DFT results

Crystal; Case; Functional; Remark; ⁶⁹Ga quadrupolar coupling constant CQ [MHz]; Integrated spin magnetization in the atom's Voronoi volume [electrons]
wurtzite gallium nitride; Fᵢ–Al(Ga) center, charge 0, spin 1/2, about Cs symmetry, nucleus: Ga with 4 N at 1.94 to 1.95 Å, 1.94 Å from the atom with the most spin, mean of 2 alike; PBEsol on HSE06 geometries; this charge is never the stable one; 16.9; -0.004